According to r2SCAN, the P–Be complex (P<sub>In</sub>–Be<sub>In</sub>) in indium monophosphide (InP) (charge 0, Cs symmetry, local vibrational mode: the 5th highest of 13 found about its light atoms) (remark: further local modes may be missing; may lie within the host's longitudinal optical band) has a share of the mode's kinetic energy (on the defect's P) of 0.43, a share of the mode's kinetic energy (on a P 2.31 Å from the defect's P) of 0.14, a share of the mode's kinetic energy (on a P 2.28 Å from the defect's P, the higher in share of 2 such) of 0.14, a share of the mode's kinetic energy (on a P 2.28 Å from the defect's P, the lower in share of 2 such) of 0.13 and an angle of the motion from a ⟨111⟩ direction (for the defect's P) of 18 degrees.